Simulation summary

At the binary-encounter-Bethe (BEB) theory on G0W0 levels//ωB97X-D3(BJ) level, gaseous InH3(PMe3) (name: trihydrido(trimethylphosphine)indium) (remark: not checked against measurements) shows an electron energy at which the ionization cross section peaks of 68 eV.
At the rev-vdW-DF2 level, an ordered monolayer of the phosphonic acid C12H11O3P (R-PO(OH)2 → RPO3H* + ½ H2, R = biphenyl-4-yl) on unmodified silver (111) (remark: not checked against measurements; a small difference, which magnifies errors) shows an incremental reaction energy per added molecule (3.47 → 3.97 nm⁻², negative if exothermic) of -2.6 eV and an incremental reaction energy per added molecule (3.97 → 4.63 nm⁻², negative if exothermic) of -1.9 eV.
At the rev-vdW-DF2 level, chd adsorbed on Rh(111) precovered with 1.9 (Cp) per nm² (1.57 nm² cell, chd: 1,3-cyclohexadiene) (remark: this method missed its lab check on clean surfaces; the clean surface's cell may differ in width) shows a change in E_ads with respect to the pristine surface (positive = less strongly bound) of 0.25 eV.
At the r²SCAN+rVV10//rev-vdW-DF2 level, atomic H adsorbed on Ni-terminated δ-Ni2Si(100) (axes b < a < c) precovered with 5.7 I per nm² (1.05 nm² cell) (remark: the same calculation in rev-vdW-DF2 missed its lab check on clean surfaces) shows a ΔE_f (vs. H2(g)) of -0.40 eV and a change in E_ads with respect to the pristine surface (positive = less strongly bound) of -0.06 eV.
At the r²SCAN ΔSCF on r²SCAN+rVV10 geometries level, an I atom (bonded to 3 La of the surface) of reacted SiH2I2 (split into H2ISi (on La and O) and I (on La)) on clean hexagonal La2O3(0001) (areal coverage of 0.83 per square nanometer) (remark: its lab check passed, but had no case like this; other products may be lower; a little less sure, as it converged slowly) shows a BE(I 3d5/2) relative to E_vac of the surface prior to adsorption (single-line experimental calibration) of 623.44 eV.
At the rev-vdW-DF2//r²SCAN+rVV10 level, S-substituted anatase TiO2(001) (7.0 O per nm² replaced by S, starting from the bare surface) (A = 1.28 nm² per surface cell) (remark: the starting surface has a lower form) shows a shift of the vacuum level from the unmodified surface, relative to the potential deep in the slab of 1.20 eV.
According to transition-state theory with Eckart tunneling on ωB97M-V//ωB97X-D3(BJ), the gas-phase abstraction Si(OCH3)4 + CH3 → Si(OCH2)(OCH3)3 + CH4 has a base-10 logarithm of the limiting high-pressure rate constant k_∞ in cm³ molecule⁻¹ s⁻¹ at 100 °C of -18.3, a base-10 logarithm of the limiting high-pressure rate constant k_∞ in cm³ molecule⁻¹ s⁻¹ at 200 °C of -17.3, a base-10 logarithm of the limiting high-pressure rate constant k_∞ in cm³ molecule⁻¹ s⁻¹ at 300 °C of -16.6 and a base-10 logarithm of the limiting high-pressure rate constant k_∞ in cm³ molecule⁻¹ s⁻¹ at 400 °C of -16.0.
According to RPBE//rev-vdW-DF2, CH3 on amidinate-precovered (1.3 iPr-amd nm⁻²) Si-terminated CoSi2(111) (1.49 nm² cell, iPr-amd: N,N'-diisopropylacetamidinate) (remark: the same calculation in rev-vdW-DF2 missed its lab check on clean surfaces; the clean surface's cell may differ in width) has a change in E_ads with respect to the pristine surface (positive = less strongly bound) of 0.24 eV.